Calculated properties

formula  space group  case  functional  remark  result
SrZnAsF  P4/nmm, tetragonal  -  r2SCAN  -  first moment of the normalized strontium partial phonon density of states 126 cm-1; first moment of the normalized zinc partial phonon density of states 130 cm-1; first moment of the normalized arsenic partial phonon density of states 152 cm-1; first moment of the normalized fluorine partial phonon density of states 252 cm-1
Sr(BH₄)₂  Pbcn, orthorhombic  positive charge carriers (holes)  HSE06+SOC  -  maximum power factor divided by relaxation time at room temperature 7.6 ×10¹⁰ W/(m K² s); maximum power factor divided by relaxation time at 600 K 16 ×10¹⁰ W/(m K² s); maximum power factor divided by relaxation time at 900 K 20 ×10¹⁰ W/(m K² s)
MnInZrS₃  Cmcm, orthorhombic  -  r2SCAN  has imaginary modes; without LO-TO splitting  highest Γ-point phonon frequency 338 cm-1
Sr₃SbBO₃  P6₃/mmc, hexagonal  evaluated at temperature T = 300 K  r2SCAN  -  third-order anharmonic force in classically sampled thermal configurations as a percent of the harmonic force 15; percentage of the inverse lifetime of heat-carrying phonons due to four-phonon collisions 8; coherence contribution to lattice thermal conductivity in percent 5
Cu₂Te₂O₅Cl₂  P4̄, tetragonal  -  r2SCAN  -  one-dimensional r.m.s. amplitude of vibration of copper atoms at 0 K 0.046 Å; one-dimensional r.m.s. amplitude of vibration of tellurium atoms at 0 K 0.037 Å; one-dimensional r.m.s. amplitude of vibration of chlorine atoms at 0 K 0.067 Å; one-dimensional r.m.s. amplitude of vibration of oxygen atoms at 0 K 0.062 Å
CaAgSb  P6₃mc, hexagonal  evaluated at temperature T = 300 K  r²SCAN+rVV10  -  frequency below which phonons contribute 50% of κL 39 cm-1; frequency below which phonons contribute 90% of κL 165 cm-1
MgPSeS₂  C2/m, monoclinic  -  r²SCAN and r²SCAN+rVV10  -  total (electronic + ionic) dielectric constant 8
AgBC₄N₄  P4̄3m, cubic  -  r2SCAN  signs depend on the cell's orientation  nonlinear optical coefficient d14 -5.51 pm/V